DFT results

tetragonal In$_2$TaTi$_3$(110) slab (space group P4/mmm), thickness t = 9.3 Å | r²SCAN+SOC | specific surface energy 1.8 J m⁻²